Calculated properties

Calculations on the Sm-Pt-Ga compound SmPtGa (Pnma, #62) with DFT-r2SCAN yield a mean Bader basin volume (Sm) of 18.0 Å³, a mean Bader basin volume (Pt) of 26.3 Å³ and a mean Bader basin volume (Ga) of 16.2 Å³.